Computed values

Crystal, Symmetry, Case, Functional, Remark, Result
tetragonal Cd2SnS4, "I-4, No. 82", -, r²SCAN, -, calculated band-gap energy 1.84 eV
triclinic Zr3S, "P1, No. 1", "neutral Zr-site vacancy (13-fold site), 32-atom supercell", r2SCAN+D3(BJ)-ATM, -, electronic density of states near the Fermi level (within about 0.4 eV) 0.764 states/eV per atom
kagome potassium vanadium antimonide, -, "Sb-site As (3-fold site), substituted fraction x = 1/15", HSE, doubtful: it includes the strain energy of another functional's geometry, substitutional energy -0.38 eV
monoclinic ordered Sn0.5Ge0.5S0.125Se0.875, "Pm, No. 6", "neutral Sn-site vacancy (site 3 of 3), vs. pure elements, 32 atoms/cell", rVV10, -, E_form 1.94 eV
AgSnMnTe3, -, "(001) film, about 9 Å thick (on the ordered crystal's own axes), with S for the outermost Te", DFT-LDA, -, total magnetic moment per atom 0.67 μ_B/atom
orthorhombic K3NbSe2Te2, "Fmm2, No. 42", "(110) surface plane, t_film = 12.1 Å", HISS, -, IP 5.86 eV
BaYF5, P4/mmm, "Ti substituting for Y, 1 in 4", r²SCAN, -, net μ_spin per cell 1 Bohr magnetons; highest spin moment of any atom 0.925 Bohr magnetons
orthorhombic Co5Ni2Ga, "Amm2, No. 38", "neutral antisite Co on the Ni sublattice (site 1 of 2), 32-atom supercell", r2SCAN+rVV10, -, electronic density of states near the Fermi level (within about 0.4 eV) 0.793 states/eV per atom; spin polarisation near the Fermi level -61.02 %; net μ_spin per cell 40.48 Bohr magnetons; highest spin moment of any atom 1.993 Bohr magnetons